DFT results

1. Cs2OsCl4F2 (I4/mmm): r²SCAN+rVV10 fluorine 2p occupation number per atom 5.5, normalized first moment of the occupied F 2p projected density of states about the VBM -5.44 eV
2. B2 Ir1 Ru1 (P-6m2, no. 187): r²SCAN ruthenium 4d occupation number per atom 7.2, occupied Ru 4d band centre relative to E_F -3.80 eV, iridium 5d occupation number per atom 7.7, occupied Ir 5d band centre relative to E_F -4.73 eV, boron 2p occupation number per atom 2.3, occupied B 2p band centre relative to E_F -5.08 eV
3. Li5 O5 Th1 (C2/m, no. 12): r²SCAN thorium 6d occupation number per atom 1.6, occupied Th 6d band centre relative to E_F -2.89 eV, thorium 5f occupation number per atom 0.8, occupied Th 5f band centre relative to E_F -1.66 eV, oxygen 2p occupation number per atom 5.0, occupied O 2p band centre relative to E_F -1.85 eV
4. Bi2 Pd6 Pt1 (C2/m, no. 12): r²SCAN bismuth 6p occupation number per atom 3.0, occupied Bi 6p band centre relative to E_F -4.37 eV
5. Ca6 Fe1 Mn7 O24 Sr2 (Amm2, no. 38): r²SCAN+U manganese 3d occupation number per atom 4.8, occupied Mn 3d band centre relative to E_F -4.39 eV, iron 3d occupation number per atom 5.6, occupied Fe 3d band centre relative to E_F -5.79 eV, oxygen 2p occupation number per atom 5.1, occupied O 2p band centre relative to E_F -2.69 eV
6. Cr1 K1 O4 Rb1 (P2_1/m, no. 11): r²SCAN oxygen 2p occupation number per atom 4.8, normalized first moment of the occupied O 2p projected density of states about the VBM -1.63 eV
7. Au1 Ti2 Zr1 (Ama2, no. 40): r²SCAN zirconium 4d occupation number per atom 3.3, occupied Zr 4d band centre relative to E_F -1.65 eV, titanium 3d occupation number per atom 2.9, occupied Ti 3d band centre relative to E_F -1.13 eV, gold 5d occupation number per atom 9.4, occupied Au 5d band centre relative to E_F -5.40 eV
8. B2 O6 U1 Yb1 (R-3, no. 148): r²SCAN+U uranium 5f occupation number per atom 3.0, occupied U 5f band centre relative to E_F -1.13 eV, boron 2p occupation number per atom 1.0, occupied B 2p band centre relative to E_F -7.55 eV, oxygen 2p occupation number per atom 4.8, occupied O 2p band centre relative to E_F -5.89 eV
9. CaSc4Rh5 (P4/mmm): r²SCAN scandium 3d occupation number per atom 1.8, occupied Sc 3d band centre relative to E_F -2.53 eV, rhodium 4d occupation number per atom 8.5, occupied Rh 4d band centre relative to E_F -2.56 eV
10. Ag1 Ca1 In1 (Imm2, no. 44): r²SCAN silver 4d occupation number per atom 9.8, occupied Ag 4d band centre relative to E_F -4.94 eV, indium 5s occupation number per atom 1.5, occupied In 5s band centre relative to E_F -5.50 eV, indium 5p occupation number per atom 3.0, occupied In 5p band centre relative to E_F -1.83 eV
11. Ag1 Bi1 Ge1 Te3 (P2_1/m, no. 11): r²SCAN+rVV10 germanium 4s occupation number per atom 1.8, occupied Ge 4s band centre relative to E_F -7.40 eV, germanium 4p occupation number per atom 2.2, tellurium 5s occupation number per atom 1.8, occupied Te 5s band centre relative to E_F -11.18 eV, tellurium 5p occupation number per atom 4.3
12. Ga1 La2 Rh4 Si3 (P-4m2, no. 115): r²SCAN lanthanum 5d occupation number per atom 2.1, occupied La 5d band centre relative to E_F -2.85 eV, lanthanum 4f occupation number per atom 0.2, occupied La 4f band centre relative to E_F -2.05 eV, rhodium 4d occupation number per atom 8.4, occupied Rh 4d band centre relative to E_F -3.00 eV
13. Mo2 Na1 O13 P3 (P-1, no. 2): r²SCAN+U molybdenum 4d occupation number per atom 3.5, normalized first moment of the occupied Mo 4d projected density of states about the VBM -4.40 eV, phosphorus 3p occupation number per atom 1.1, normalized first moment of the occupied P 3p projected density of states about the VBM -6.17 eV, oxygen 2p occupation number per atom 4.9, normalized first moment of the occupied O 2p projected density of states about the VBM -3.79 eV
14. Sr2PtAgAl4 (Amm2): r²SCAN platinum 5d occupation number per atom 9.1, occupied Pt 5d band centre relative to E_F -4.07 eV, silver 4d occupation number per atom 9.7, occupied Ag 4d band centre relative to E_F -5.97 eV, aluminum 3p occupation number per atom 2.5, occupied Al 3p band centre relative to E_F -2.71 eV
15. Ac1 Cu2 Ni3 (P6/mmm, no. 191): r²SCAN actinium 6d occupation number per atom 2.6, occupied Ac 6d band centre relative to E_F -3.13 eV, actinium 5f occupation number per atom 0.6, occupied Ac 5f band centre relative to E_F -2.42 eV, nickel 3d occupation number per atom 8.9, occupied Ni 3d band centre relative to E_F -1.49 eV
16. Ba2 Cl1 F7 Ni2 (P2_1/m, no. 11): r²SCAN+U barium 5p occupation number per atom 6.0, normalized first moment of the occupied Ba 5p projected density of states about the VBM -9.65 eV, nickel 3d occupation number per atom 8.2, normalized first moment of the occupied Ni 3d projected density of states about the VBM -1.73 eV, chlorine 3p occupation number per atom 5.7, normalized first moment of the occupied Cl 3p projected density of states about the VBM -1.37 eV
17. Hf2NbGe (P4/mmm): r²SCAN hafnium 5d occupation number per atom 3.0, occupied Hf 5d band centre relative to E_F -1.80 eV, niobium 4d occupation number per atom 4.3, occupied Nb 4d band centre relative to E_F -1.36 eV, germanium 4s occupation number per atom 1.3, occupied Ge 4s band centre relative to E_F -9.03 eV
18. Tl3AsBr6 (P21/c): r²SCAN+rVV10 bromine 4p occupation number per atom 5.3, normalized first moment of the occupied Br 4p projected density of states about the VBM -2.29 eV
19. La6 Mg4 Pd13 (Im-3m, no. 229): r²SCAN lanthanum 5d occupation number per atom 2.2, occupied La 5d band centre relative to E_F -2.55 eV, lanthanum 4f occupation number per atom 0.2, occupied La 4f band centre relative to E_F -2.62 eV, palladium 4d occupation number per atom 9.3, occupied Pd 4d band centre relative to E_F -3.20 eV
20. Mn1 Pd5 Sn3 (P6_3/mcm, no. 193): r²SCAN manganese 3d occupation number per atom 5.5, occupied Mn 3d band centre relative to E_F -3.12 eV, palladium 4d occupation number per atom 9.4, occupied Pd 4d band centre relative to E_F -3.34 eV, tin 5s occupation number per atom 1.4, occupied Sn 5s band centre relative to E_F -8.20 eV
21. Al1 Sr2 Zn2 (C2/m, no. 12): r²SCAN zinc 3d occupation number per atom 10, occupied Zn 3d band centre relative to E_F -7.22 eV, aluminum 3p occupation number per atom 3.4, occupied Al 3p band centre relative to E_F -1.71 eV
22. Br6 Li1 Na2 U1 (P2_1/c, no. 14): r²SCAN+U uranium 6d occupation number per atom 1.7, uranium 5f occupation number per atom 3.2, normalized first moment of the occupied U 5f projected density of states about the VBM -0.11 eV, bromine 4p occupation number per atom 5.5, normalized first moment of the occupied Br 4p projected density of states about the VBM -3.38 eV
23. Bi3NF6 (Pbcm): r²SCAN bismuth 6s occupation number per atom 1.9, normalized first moment of the occupied Bi 6s projected density of states about the VBM -8.05 eV, bismuth 6p occupation number per atom 1.2, normalized first moment of the occupied Bi 6p projected density of states about the VBM -3.53 eV, nitrogen 2p occupation number per atom 4.2, normalized first moment of the occupied N 2p projected density of states about the VBM -1.71 eV
24. ScHf2ZnN (P4/mmm): r²SCAN nitrogen 2p occupation number per atom 4.1, occupied N 2p band centre relative to E_F -5.44 eV